| Formula | System | Theory | Remark | Result |
|---|---|---|---|---|
| the reaction Rh(acac)(CO)2* → Rh(CH3C(O)CHC(CH2)O)(CO)2* + H* on Rh(111) precovered with 5.1 O per nm² | 1.57 nm² cell, acac: acetylacetonate | RPBE//rev-vdW-DF2 | - | transition-state energy referenced to the vapor-phase reactant 0.83 eV; TS energy shift, covered minus clean surface, gas-referenced 1.08 eV |
| reaction HCOOH* → HCO* + OH* on Mo(110) precovered with 1.7 PhEt per nm² | 1.75 nm² cell, PhEt: ethylbenzene | rev-vdW-DF2 | this method missed its lab check on clean surfaces' barriers; the search may have missed a lower arrangement of the layer; any barrier to entering the layer is left out | transition-state energy referenced to the vapor-phase reactant -1.32 eV |
| reaction Ti(CH3CH(CH3)O)4* → Ti(CH3CH(CH3)O)3* + CH3CH(CH3)O* on Si-terminated C54-TiSi2(111) precovered with 17.6 Ti per nm² | 1.82 nm² cell | optB88-vdW//rev-vdW-DF2 | the same calculation in rev-vdW-DF2 missed its lab check on clean surfaces' barriers; only an estimate, as no saddle converged | transition-state energy referenced to the vapor-phase reactant -5.32 eV; TS energy shift, covered minus clean surface, gas-referenced -4.59 eV |
| N₂H₄* dissociation to 2 NH₂* on Ru(0001) pre-covered with 11.8 O atoms/nm² | 1.02 nm² cell | RPBE//rev-vdW-DF2 | the layer rearranges into a higher form than its reference, and a lower one may exist; any barrier to entering the layer is left out | transition-state energy referenced to the vapor-phase reactant 0.63 eV |
| the reaction SiH3OC(CH3)(CHC(CH3)(O))* → acac* + SiH3* on Ir(111) | acac: acetylacetonate | RPBE//rev-vdW-DF2 | the path may rise further; the barrier may be far too high, as the path may not begin at the reactant's lowest pose; it probably has a faster way to split; only an estimate, as no saddle converged; further bonds break past the saddle; the top lies below the separated reactants or products | transition-state energy referenced to the vapor-phase reactant 0.11 eV |
| SiF₃N(CH₃)₂* → SiF₂N(CH₃)₂* + F* on the Si-terminated CoSi₂(111) surface | - | RPBE//rev-vdW-DF2 | the saddle is mainly another motion than the bond's breaking | transition-state energy referenced to the vapor-phase reactant 1.16 eV |
| reaction Cu(acac)2* → Cu(acac)* + acac* on Al-terminated θ-CuAl2(001) precovered with 2.7 CH3CH(CH2)CH3 per nm² | 1.83 nm² cell, acac: acetylacetonate | r²SCAN+rVV10//rev-vdW-DF2 | the same calculation in rev-vdW-DF2 missed its lab check on clean surfaces' barriers; the surface itself rearranges; the layer rearranges into a higher form than its reference, and a lower one may exist; the search may have missed a lower arrangement of the layer | transition-state energy referenced to the vapor-phase reactant -4.14 eV |
| reaction Ni(tmeda)Cl2* → Ni(CH3N(CH3)CH2CHN(CH3)CH3)Cl2* + H* on Al/Ni-terminated NiAl(110) precovered with 12.2 Al per nm² | 1.64 nm² cell, tmeda: tetramethylethylenediamine | RPBE//rev-vdW-DF2 | the surface itself rearranges; only an estimate, as no saddle converged; may be bound too weakly, as this method favours another spin | transition-state energy referenced to the vapor-phase reactant 0.44 eV |
| MoOCl₄* → MoCl₄* + O* on Mo-precovered, Si-terminated tetragonal MoSi₂(112) (19.4 Mo/nm²) | 1.24 nm² cell | RPBE//rev-vdW-DF2 | the barrier may be far too high, as the path may not begin at the reactant's lowest pose; the surface itself rearranges; the layer rearranges into a lower form than its reference; only an estimate, as no saddle converged | transition-state energy referenced to the vapor-phase reactant -5.58 eV |
| decomposition of surface-bound BH₂I to surface-bound BHI and hydrogen adatom on Cu(111) | - | rev-vdW-DF2 | this method missed its lab check; only an estimate, as no saddle converged; a reactant or product has no intact minimum | transition-state energy referenced to the vapor-phase reactant -0.30 eV |
| reaction Ir(acac)3* → Ir(acac)2* + acac* on Al/Ir-terminated IrAl(110) | acac: acetylacetonate | RPBE//rev-vdW-DF2 | DFT didn't follow the whole path | transition-state energy referenced to the vapor-phase reactant 2.42 eV |
| reaction Ir(C2H4)2(Cp)* → Ir(cyclo[CCHCHCHCH])(C2H4)2* + H* on Si-terminated IrSi(011) (axes b < a < c) | - | optB88-vdW//rev-vdW-DF2 | the same calculation in rev-vdW-DF2 missed its lab check | transition-state energy referenced to the vapor-phase reactant -0.53 eV |
| reaction TaCp(CO)4* → TaCp(CO)3* + CO* on Al-terminated Al3Ta(110) precovered with 17.2 Al per nm² | 1.86 nm² cell | RPBE//rev-vdW-DF2 | - | transition-state energy referenced to the vapor-phase reactant 1.79 eV; TS energy shift, covered minus clean surface, gas-referenced 0.42 eV |
| Al(CH₃)₂Cl* → Al(CH₃)₂* + Cl* on the Al-terminated Al₃Ti(110) surface | - | RPBE//rev-vdW-DF2 | only an estimate, as no saddle converged; the top lies below the separated reactants or products | transition-state energy referenced to the vapor-phase reactant -0.25 eV |
| reaction SiBr4* → SiBr3* + Br* on Si-terminated ZrSi2(021) (axes c < a < b) | - | RPBE//rev-vdW-DF2 | - | transition-state energy referenced to the vapor-phase reactant 0.65 eV |